{"formula": "strontium bismuth oxide (Sr5Bi2O2)", "sg": "P4/mmm, #123", "xc": "MS0", "electron effective mass m* [m_e]": 0.19}
{"formula": "sodium gallium arsenide (NaGaAs)", "sg": "C2/m, #12", "case": "neutral Ga-on-As antisite defect, 36-atom host supercell, chemical potentials taken from the elemental phases", "xc": "r²SCAN", "formation energy E_f [eV]": 2.17}
{"formula": "Ag5Cu4 intermetallic", "sg": "Fmmm, #69", "case": "(010) facet, 8.1-Å-thick slab", "xc": "PET-MAD-S 1.6 (machine-learned potential)", "surface energy [J m⁻²]": 1.22}
{"formula": "CsCl-type AlRu", "xc": "DFT-LDA", "DOS near EF (about ±0.4 eV) [states/eV per atom]": 0.765}
{"formula": "lanthanum yttrium oxide (LaYO3)", "sg": "C2/m, #12", "xc": "HSE", "remark": "doubtful", "electron effective mass m* [m_e]": 1.00}
{"formula": "Co3Ag2Cu2 intermetallic", "sg": "R3m, #160", "case": "(11-20) facet, 6.5-Å-thick slab", "xc": "MACE-MPA-0 (machine-learned potential)", "surface energy [J m⁻²]": 1.23}
{"formula": "ordered TaW0.5Mo0.5S4", "sg": "P3m1, #156", "case": "Se dopant on a S site (site 6 of 8), 1 out of 32", "xc": "rVV10", "DOS near EF (about ±0.4 eV) [states/eV per atom]": 0.343}
{"formula": "Lu5Sn3 intermetallic", "sg": "P63/mcm, #193", "case": "Ti dopant on a Lu site (8-fold site), 10% Ti-doped", "xc": "GGA-PBEsol", "DOS near EF (about ±0.4 eV) [states/eV per atom]": 0.669, "spin polarization ratio near the Fermi energy [%]": 5.74}
{"formula": "CrCo7", "sg": "Fm-3m", "case": "neutral Co vacancy (next to 10 Co and 2 Cr), 32-atom cell", "xc": "mBEEF", "DOS near EF (about ±0.4 eV) [states/eV per atom]": 0.830, "spin polarization ratio near the Fermi energy [%]": 3.41, "total spin moment per cell [Bohr magnetons]": 51.6, "largest local spin magnetic moment μ_spin [Bohr magnetons]": 2.197}
{"formula": "rutile SnO2", "sg": "P42/mnm", "case": "Cd substituting for Sn, 1 in 8", "xc": "DFT-LDA", "remark": "doubtful: the moment doesn't fit the electron count, so bands are partly filled on this k-mesh", "total spin moment per cell [Bohr magnetons]": 1.267, "largest local spin magnetic moment μ_spin [Bohr magnetons]": 0.127}
{"formula": "SrMg2WN4", "sg": "Pmn21", "case": "neutral Mg interstitial, 32-atom cell, from the pure elements", "xc": "GGA-PBEsol", "formation energy E_f [eV]": 3.89}
{"formula": "CaPtAuAl2", "sg": "P4/nmm", "xc": "r²SCAN", "volume per atom [A^3/atom]": 19.4}
{"formula": "TiCsSeS2", "sg": "P-1, #2", "case": "(110) facet, 10.3-Å-thick slab", "xc": "HSEsol", "CBM depth below vacuum [eV]": 3.42}
{"formula": "ScRbGeCl6", "sg": "P312, #149", "case": "neutral Cl monovacancy, 27-atom host supercell, chemical potentials taken from the elemental phases", "xc": "HSE", "remark": "doubtful: it includes the strain energy of another functional's geometry", "formation energy E_f [eV]": 3.15}
{"formula": "MnRb2Cl5Br", "sg": "I4mm, #107", "xc": "GGA-PBEsol", "largest local spin magnetic moment μ_spin [Bohr magnetons]": 2.863}
{"formula": "Ti3WIr2", "sg": "P4/mmm", "case": "(101) surface, 8.8 Å film", "xc": "HSE", "DOS near EF (about ±0.2 eV) [states/eV per atom]": 0.549}
{"formula": "niobium tungsten chromium carbide (Nb2WCrC2)", "sg": "P4mm, #99", "case": "neutral Nb-on-W antisite defect, 24-atom host supercell, chemical potentials taken from the elemental phases", "xc": "rVV10", "remark": "doubtful: it includes the strain energy of another functional's geometry", "formation energy E_f [eV]": -0.19}
{"formula": "Cu2ScLuO2Se2", "sg": "P4mm, #99", "case": "Hf dopant on a Lu site, 1 out of 4", "xc": "r2SCAN+rVV10", "theoretical largest energy gap near the Fermi level [eV]": 1.587, "theoretical gap between the highest occupied and lowest unoccupied levels [eV]": 0.000}
{"formula": "La2W2O9", "sg": "P-1", "case": "Sc substituting for W (5-fold site), 1 in 4", "xc": "r²SCAN", "total spin moment per cell [Bohr magnetons]": 3, "largest local spin magnetic moment μ_spin [Bohr magnetons]": 0.751}
{"formula": "NbFr2SeBr5", "sg": "I4mm, #107", "case": "(100) facet, 7.6-Å-thick slab", "xc": "r²SCAN", "IP [eV]": 6.30}
{"formula": "CrB-type SrGe", "sg": "Cmcm", "xc": "r²SCAN", "theoretical band-gap energy [eV]": 0.00}
{"formula": "strontium scandium phosphide (SrScP)", "sg": "P4/nmm, #129", "case": "B dopant on a P site, 1 out of 8", "xc": "GGA-PBEsol", "ΔE_sub [eV]": 3.14}
{"formula": "Co2LaAsN", "sg": "Cmcm, #63", "case": "(100) facet, 7.5-Å-thick slab", "xc": "r2SCAN+rVV10", "work function [eV]": 3.67}
{"formula": "Cu7Al", "sg": "R-3m", "xc": "EAM (force field)", "volume per atom [A^3/atom]": 12.4}
{"formula": "Ni2CuAl4", "sg": "Amm2", "case": "(010) surface, 4.1 Å film", "xc": "r²SCAN", "DOS near EF (about ±0.2 eV) [states/eV per atom]": 0.597}
{"formula": "Al8Cu2PtNiEu4", "sg": "Cm, #8", "xc": "r²SCAN", "volume per atom [A^3/atom]": 20.2}
{"formula": "CdHg2S3", "sg": "C2", "case": "neutral Cu interstitial, 24-atom cell, from the pure elements", "xc": "r2SCAN+D3(BJ)", "formation energy E_f [eV]": 1.41}
{"formula": "TaHf2S4Se2", "sg": "P-3m1, #164", "case": "P dopant on a S site (site 2 of 2), 1 out of 16", "xc": "DFT-LDA", "remark": "doubtful: it includes the strain energy of another functional's geometry", "ΔE_sub [eV]": 2.56}
{"formula": "tantalum molybdenum oxide (TaMoO4)", "sg": "I41md, #109", "case": "(100) facet, 10.3-Å-thick slab", "xc": "r²SCAN", "theoretical band-gap energy [eV]": 0.00}
{"formula": "AuLaOS", "sg": "Cmme, #67", "case": "Cl dopant on an O site, 1 out of 8", "xc": "optPBE-vdW", "theoretical largest energy gap near the Fermi level [eV]": 1.145, "theoretical gap between the highest occupied and lowest unoccupied levels [eV]": 0.000}
{"formula": "tantalum tungsten selenide (TaW3Se8)", "sg": "Imm2, #44", "case": "neutral W-on-Se antisite defect (site 1 of 4), 24-atom host supercell, chemical potentials taken from the elemental phases", "xc": "SOGGA", "remark": "doubtful: it includes the strain energy of another functional's geometry", "formation energy E_f [eV]": 4.96}
{"formula": "KGdS2", "sg": "R-3m", "case": "(11-20) surface, 4.0 Å film", "xc": "r²SCAN", "remark": "doubtful: it includes the strain energy of another functional's geometry", "surface energy [J m⁻²]": 0.61}